Relaxed structures from a DFT study of the gas-phase oxidative addition Ru(CH2CHCH2)2 + SiH2Cl2 → Ru(CH2CHCH2)2(SiH2Cl)Cl

They can include metastable forms and fragments. Learned potentials proposed many of the starting structures.

A free molecule (6 C, 2 Cl, 12 H, 1 Ru and 1 Si atoms, singlet), relaxed in ωB97X-D3(BJ):
22
pbc="F F F"
Ru -0.581 0.003 0.04
C 1.158 1.101 0.556
H 2.025 0.57 0.959
H 1.41 1.779 -0.266
C 0.12 1.477 1.467
H 0.126 1.087 2.49
C -1.056 1.999 0.936
H -1.947 2.063 1.567
H -1.032 2.631 0.043
C -0.317 0.773 -1.923
H -1.376 0.926 -2.18
H 0.343 1.61 -2.17
C 0.198 -0.542 -1.891
H 1.274 -0.716 -1.963
C -0.643 -1.577 -1.401
H -0.249 -2.589 -1.284
H -1.722 -1.531 -1.617
Cl -1.812 -0.971 1.794
Si 0.59 -1.704 1.122
H 1.068 -1.257 2.45
H 0.016 -3.06 1.166
Cl 2.407 -2.073 0.106

An intermediate (6 C, 2 Cl, 12 H, 1 Ru and 1 Si atoms, singlet), relaxed in ωB97X-D3(BJ):
22
pbc="F F F"
Ru -0.091 -0.058 0.035
C 1.151 1.038 -1.281
H 2.08 1.452 -0.873
H 0.587 1.749 -1.892
C 1.141 -0.352 -1.655
H 1.997 -1.01 -1.49
C -0.126 -0.866 -2.012
H -0.245 -1.948 -2.128
H -0.789 -0.259 -2.636
C 1.628 -0.533 1.286
H 1.322 -1.483 1.741
H 2.653 -0.509 0.904
C 1.038 0.672 1.752
H 1.545 1.629 1.593
C -0.327 0.653 2.102
H -0.84 1.598 2.296
H -0.739 -0.221 2.618
Cl -3.736 0.516 0.985
Si -2.312 -0.332 -0.227
H -3.042 -0.694 -1.455
H -1.201 1.084 -0.398
Cl -1.696 -2.127 0.737
